wurtzite Al0.67Sc0.33N(0001) thin-film capacitor with its top and bottom Mo(110) electrodes shorted together, 8 cation planes thick, ordered alloy with zigzag chains of the rarer cation, bcc Mo strained to fit the film, single domain, with 1/3 F added for each outermost cation at its top interface, polarized toward the top interface by r²SCAN+rVV10 (remark: not checked against measurements) => fraction of the bulk out-of-plane polarization retained at the center of the film 102 %
MFM capacitor at 0 V (ferroelectric: Pca21 Hf0.5Zr0.5O2 (111), both electrodes: Ir (111)), 6 cation planes thick, ordered alloy, fcc Ir strained to fit the film, abrupt single-domain model, polarization counted from cubic fluorite, with 1/2 N added for each outermost cation at its top interface, polarized toward the top interface by r²SCAN+rVV10 (remark: not checked against measurements) => fraction of the bulk out-of-plane polarization retained at the center of the film 111 %
shorted capacitor of wurtzite AlN (0001) on Pt(111) and under Ti-ended TiN(111), 8 cation planes thick, fcc Pt and rock-salt TiN strained to fit the film, abrupt single-domain model, polarized away from the top interface by r²SCAN+rVV10 (remark: not checked against measurements) => fraction of the bulk out-of-plane polarization retained at the center of the film 102 %
short-circuited TiN(111)/Hf0.5Zr0.5O2(001)/TiN(111) capacitor with a polar Pca2_1 film and N-terminated electrodes, 8 cation planes thick, ordered alloy, rock-salt TiN strained to fit the film, abrupt single-domain model, polarization counted from cubic fluorite, with 1 O removed for each outermost cation at its top interface, polarized away from the top interface by r²SCAN+rVV10 (remark: not checked against measurements) => fraction of the bulk out-of-plane polarization retained at the center of the film 134 %
MFM capacitor at 0 V (ferroelectric: Pca21 ZrO2 (111), both electrodes: Pd (111)), single-domain film of 6 cation layers, sharp interfaces, fcc Pd electrodes strained to the film lattice, P relative to cubic fluorite by r²SCAN+rVV10 (remark: not checked against measurements) => fraction of the bulk out-of-plane polarization retained at the center of the film 95 %
shorted MIM structure with cobalt-terminated CoAl(001) plates and a (001)-oriented P4mm KNbO3 insulator, film of 16 cation layers, bottom termination NbO2, top termination KO, CsCl-structure CoAl electrodes matched to the film lattice, ideal abrupt interfaces, single-domain, P directed away from the bottom interface by r²SCAN+rVV10 (remark: not checked against measurements; carriers spilled into the film in r2SCAN+rVV10, so barriers and fields reflect a pinned band edge, not the interface) => fraction of the bulk out-of-plane polarization retained at the center of the film 81 %
a shorted capacitor of polar (Pca21) Hf0.5Zr0.5O2 (111) between Pt(111) electrodes, 6 cation planes thick, ordered alloy, fcc Pt strained to fit the film, abrupt single-domain model, polarization counted from cubic fluorite, with Si in place of all the outermost cations at its top interface, polarized away from the top interface by r²SCAN+rVV10 (remark: not checked against measurements; an electrode reconstructed; the film became distorted at an interface) => fraction of the bulk out-of-plane polarization retained at the center of the film 52 %
a shorted capacitor of wurtzite Zn0.67Mg0.33O (0001) between Ru(0001) electrodes, 8 cation planes thick, ordered alloy with zigzag chains of the rarer cation, hcp Ru strained to fit the film, abrupt single-domain model by r²SCAN+rVV10 (remark: not checked against measurements; a band edge is near the Fermi level in r2SCAN+rVV10, so carriers may spill into the film) => fraction of the bulk out-of-plane polarization retained at the center of the film 103 %